Compound	Method	Remark	Activation energy (E$_a$) relative to the adsorbed reactant state [eV]	E$_{TS}$ − E(gas-phase reactant) [eV]
decomposition of SiCl$_2$* into SiCl* and Cl* over the Mo/Si-terminated (110) facet of MoSi$_2$ in its tetragonal phase	rev-vdW-DF2	this method missed its lab check	0.13	-2.40